First-principles data

## silicon dangling bond with back bonds to two oxygen atoms and one silicon atom near the interface of SiO2 with Si0.75Ge0.25(110) strained to match the silicon lattice, 1.4 Å into the amorphous SiO2 from interface 1, total charge 0, reaction: Si-H + HF → Si-F + H2
r2SCAN meta-GGA results
remark: one path at one site in one model; the products have a lower arrangement; not checked against measurements
final-state energy relative to the isolated neutral passivated site and gas-phase HF: -1.00 eV

## near-interface Si dangling-bond defect (two Ge neighbors, one O neighbor) in HfO2/SiO2/strained Si0.75Ge0.25(001) (lattice-matched in plane to Si), 0.4 Å into the Si0.75Ge0.25 from interface 4, the lower (001) face of Si0.75Ge0.25 against SiO2, total charge 0, reaction: Si-H + HF → Si-F + H2
r2SCAN meta-GGA results
remark: one path at one site in one model; the products have a lower arrangement; not checked against measurements
final-state energy relative to the isolated neutral passivated site and gas-phase HF: -1.36 eV